How well do first-principles methods describe LiCd (Fd-3m)?

Lattice constant a
- calculated, LDA: 6.474 Å
- expt.: 6.687 Å (B32 (NaTl type))